compound, system, functional, remark, ΔΦ [eV]
clean Mo(110) single-crystal surface, "ordered monolayer of the amine C12H27N (R-NH2 → RNH2*, R = dodecyl), 4.09 molecules per square nanometre, with 2 in the computational cell", BEEF-vdW on rev-vdW-DF2 geometries, this kind of calculation missed its lab check; such changes were mostly too negative, -2.41
clean Cu(111) single-crystal surface, "ordered monolayer of the alkyne C14H26 (R-C≡CH → RCC* + ½ H2, R = dodecyl), 3.64 molecules per square nanometre, with 1 in the computational cell", BEEF-vdW on rev-vdW-DF2 geometries, this kind of calculation missed its lab check; such changes were mostly too negative, -1.61